First-principles data

MACE-MPA-0 (machine-learned potential) predicts that lithium bismuthate (LiBiO3) in R-3c has a bulk modulus B0 of 105 GPa. PBE+D3(BJ) gives MgZn3Se4 in Pmm2 a bulk modulus B0 of 55 GPa.